Computed values

An O atom (neighbours Ga at 1.80 Å (which has 4 O), Zn at 1.91 Å (4 O), Zn at 1.92 Å (4 O)) in amorphous Ga-Zn mixed oxide with a molar Ga-to-Zn ratio of 1:2 (defect-free quenched configuration #5, spectral broadening 1 eV, measured ZnO peak used as the energy calibration standard) was studied in LAK with a full core hole on r2SCAN geometries (remark: not checked against measurements; a learned potential made the glass), where its O K-edge absorption intensity at the top of peak 1 of 2 (as a cross section) equals 0.74 Mb and its O K-edge absorption cross section at the 2nd of 2 peaks equals 0.91 Mb.

the elementary step AlH₃Cl* + * → AlH₂Cl* + H* on Ni₂Al₃(101̄1) with Al termination was studied in harmonic transition-state theory on RPBE//rev-vdW-DF2, where its log10 k_f(200 °C) in s⁻¹ equals 10.7, its log10 k_f(300 °C) in s⁻¹ equals 11.2, its log10 k_f(400 °C) in s⁻¹ equals 11.6 and its log10 of the site-normalized backward rate constant in s⁻¹ at unit coverages, 300 °C equals 10.0.

Within HSE, an O vacancy near the interface of SiO2 on Si3N4 (model 2) (at a depth of 0.6 Å in amorphous SiO₂ from interface 1, 2-fold coordinated by Si) (remark: one site in one model; a metastable level; this method missed its lab check) is found to have a (+1/0) charge transition level above the VBM of amorphous SiO₂ of 3.38 eV and a thermodynamic transition level (+1/0), energy below the conduction band minimum of amorphous SiO₂ of 4.09 eV.

Within r²SCAN, an O atom (bonded to 3 In and 1 Zn; 2.55 Å from the defect) at an O vacancy holding one H (charge +1; as H on metal; the missing O was bonded to 2 In and 1 Ga; nearest metals In at 1.9 Å, In at 2.1 Å, Ga at 2.7 Å, Ga at 3.1 Å and Ga at 3.4 Å) in a-InGaZnO (In:Ga:Zn = 3:2:1) (remark: such values missed their lab check; a learned potential made the glass; the sign means little, as η is near 1) is found to have a ¹⁷O quadrupole coupling constant (C_Q) of -2.19 MHz and a quadrupole asymmetry parameter η of 0.94.

Within LC-ωPBE-D3(BJ)/SMD//B3LYP-D4 with no outer waters, the aqueous conversion of [RuO2(C3H3O4)(OH)(H2O)] (trigonal bipyramidal, triplet, ligand bound by 1 carboxyl O, protonated at carboxyl O) to [RuO2(C3H3O4)(OH)(H2O)] (trigonal bipyramidal, singlet, ligand bound by 1 carboxyl O, protonated at carboxyl O) (ligand, in any protonation state: malonate) (remark: not checked against measurements) is found to have a change in standard Gibbs free energy at 25 °C of 18.4 kJ mol⁻¹.

The F recoil in AlF₃ (α-AlF₃, 2 Al neighbours, 176-atom supercell at 0 K, PKA direction ≈3° from [101̄0], 49° from the closest bond direction, impact parameter 0.3 Å with the F atom 5.0 Å ahead) was studied in r2SCAN molecular dynamics, where its peak displacement of the struck atom (11.9 eV recoil) equals 1.61 Å, its peak displacement of the struck atom (14.3 eV recoil) equals 1.79 Å, its peak displacement of the struck atom (17.2 eV recoil) equals 2.05 Å, its peak displacement of the struck atom (20.6 eV recoil) equals 2.42 Å, its peak displacement of the struck atom (24.8 eV recoil) equals 2.89 Å and its peak displacement of the struck atom (27.1 eV recoil) equals 3.09 Å.

Within HSE, V_Ga near the interface of Si₃N₄ on polar Al₀.₂₅Ga₀.₇₅N surfaces (5.8 Å into the Al0.25Ga0.75N from interface 1, the metal face, (0001), of Al0.25Ga0.75N against Si3N4, at a site bonded to 4 N, Fermi level at the VBM of Al0.25Ga0.75N, against α-Ga) (remark: one site in one model; a hybrid's energy for a metal is a doubtful reference; not checked against measurements) is found to have an E_f (q = 0) of 7.84 eV, an E_f (q = -1) of 9.44 eV, an E_f (q = -2) of 11.40 eV and an E_f (q = -3) of 13.84 eV.

Within RPBE, a cluster of 5 Bi atoms on the clean β-Mo₂N(001) surface (most stable cluster geometry obtained, surface reaction not included) (remark: the same calculation in r2SCAN+rVV10 missed its lab check; a much lower form may have been missed) is found to have an energy gain per atom on clustering of isolated adatoms (positive if clustering is favorable) of -0.38 eV, a cohesive energy per atom of the adsorbed cluster, including its bonding to the surface, vs. free atoms (positive = bound) of 3.01 eV and an E_3 + E_2 − E_N (adsorbed clusters, N the total number of atoms) of 0.54 eV.